Within r²SCAN+rVV10, K2PrErS4 (P2/m) is found to have a formation energy of -2.2 eV/atom.